Computed values

crystal, system, theory, remark, shortest bond from adsorbate Si to surface Nb [Å], shortest bond from adsorbate Si to surface Si [Å], longest Cl-Si bond length within the adsorbate [Å], Si-H bond length within the adsorbate [Å]
"SiHCl2 on CH3O-covered, Si-terminated NbSi2(10-12) (CH3O coverage 7.8 nm⁻²)", 1.53 nm² cell, rev-vdW-DF2, the surface itself rearranges, 2.63, 2.80, 2.21, 1.49